compound  symmetry  case  method  result
SrRuCoO$_6$  P312  neutral H in an interstitial position, 27-atom supercell  r2SCAN meta-GGA  maximum displacement of a host atom from its unrelaxed position 0.210 Å
YbNi2Sn  Pm-3m  -  rMS-RPBEl  N(E) within ~0.4 eV of E$_F$ 0.629 states/eV per atom